Computed values

When Ni3AuAg2 (P-3m1) is calculated with MACE-MPA-0 (machine-learned potential), the mean atomic volume is 14.5 Å^3/atom.
We ran EAM (force field) on Mg6AuAg (P4/mmm) (remark: without LO-TO splitting) and found that its highest-frequency Γ mode without LO–TO splitting is 293 cm-1.
When NiPS3 (nickel hexathiohypodiphosphate) (C2/m) is calculated with vdW-DF-cx (remark: not the ground state; doubtful), the mean atomic volume is 17.8 Å^3/atom.
We ran PBE+D3(BJ) on ordered Ga0.5Al0.5As (P3m1) (at 0.5 GPa) and found that its harmonic mean of the directional hole effective masses is 0.175 m₀.